r²SCAN+rVV10 gives thallium tantalum chloride (TlTaCl$_{6}$) [C2/c, no. 15] a conduction-band effective mass of 1.70 m0.
r2SCAN meta-GGA predicts that terbium yttrium nitride (Tb$_{3}$YN$_{4}$) [Cmmm, no. 65] has a conduction-band effective mass of 0.19 m0.
r2SCAN meta-GGA gives TlCaP3O9 [P-6c2] a conduction-band effective mass of 0.90 m0.
r2SCAN meta-GGA predicts that CaCuS$_{2}$TeY [Cmcm, no. 63] has a conduction-band effective mass of 0.76 m0.
r²SCAN+U predicts that Cs2LiWF6 [Pmmn] has a conduction-band effective mass of 0.50 m0.
r²SCAN+U gives iron tin tungsten oxide (FeSnWO$_{6}$) [C2/c, no. 15] a conduction-band effective mass of 1.60 m0.
r²SCAN+U gives magnesium zinc titanium oxide (Mg$_{30}$ZnTiO$_{32}$) [P4/mmm, no. 123] a conduction-band effective mass of 0.38 m0.
r2SCAN meta-GGA predicts that copper zinc vanadium oxide (Cu$_{3}$ZnV$_{4}$O$_{14}$) [P1, no. 1] has a conduction-band effective mass of 3.50 m0.